{"compound": "Sc₂RuPt", "space_group": "P4/mmm, #123", "method": "r2SCAN", "Im ε_inter at ħω = 3 eV": 11, "Im ε_inter at ħω = 5 eV": 13}